Computed values

With r2SCAN meta-GGA, we obtain for VNiAs in Pnma (+2% uniaxial strain along [100]) a distance from As to its farthest first-shell neighbor of 2.644 Å and a mean ε_trans of -0.572 %.